Q: What does DFT-PBEsol give for Sr2AgSb in R-3m, #166?
A: The G_Hill is 25.17 GPa, the Hill-averaged Young's modulus is 61.94 GPa, the ν (Hill average) is 0.231, the speed of sound (longitudinal, polycrystalline) is 3.570 km s⁻¹, the transverse acoustic velocity v_T in polycrystalline form is 2.112 km s⁻¹ and the Debye temperature from elastic wave velocities is 224.7 K.

Task: estimate the DFT-r2SCAN result for SrCaSn2N4 in P4mm, #99 (remark: doubtful).
Answer: m_h* (harmonic average over directions) 0.769 m₀